We ran MACE-MPA-0 (machine-learned potential) on ordered CoGe0.25Si0.75 (space group R3, No. 146) (-1% equibiaxial strain in (0001)) and found that its average volume per atom is 11.0 A^3/atom.